Calculated properties

clean GaN(11-20) surface, reaction AlCH3(g) → AlCH3* (adsorption of a growth species), slab area 1.14 nm² per cell; r²SCAN+rVV10; shortest bond from the adsorbed Al to the surface's N 1.88 Å; shortest bond from the adsorbed Al to the surface's Ga 2.54 Å; shortest bond from the adsorbed C to the surface's Ga 2.21 Å